DFT results

Within B3LYP-D4/C-PCM with 12 explicit outer waters, the dication [Mn(C2H7NO)2(H2O)2]²⁺ in water (octahedral, sextet, ligand bound by 2 alcohol OH and 2 amine N, protonated at coordinated alcohol O ×2; ligand, in any protonation state: ethanolamine) is found to have an avg. d(Mn–N_amine) of 2.240 angstrom, a d_mean(Mn–OH_alc) of 2.277 angstrom, an average Mn–Ow bond distance of 2.220 angstrom, a number of solute–outer water hydrogen bonds with the solute as donor of 7 and a count of accepted hydrogen bonds from outer-sphere water of 2.